Calculated properties

compound; space group; system; method; remark; result
cubic VPtSi(1 1 0) surface; No. 216; 6.2 Å film; DFT (PBE); doubtful; "density of states N(E) averaged over approximately E_F ± 0.2 eV 0.836 states/eV per atom; DOS spin polarization near E_F 2.63 %; largest local magnetic moment (spin contribution) 1.469 μ_B"
cubic IrInBi(1 1 0) surface; No. 216; 11.4 Å film; r2SCAN meta-GGA; -; density of states N(E) averaged over approximately E_F ± 0.2 eV 0.502 states/eV per atom
hexagonal Ta2VN3(10-11) surface; No. 189; 7.2 Å film; DFT (PBEsol); -; density of states N(E) averaged over approximately E_F ± 0.2 eV 0.495 states/eV per atom
NiB; Cmcm; (001) surface, 10.4 Å film; DFT (PBEsol); -; density of states N(E) averaged over approximately E_F ± 0.2 eV 0.285 states/eV per atom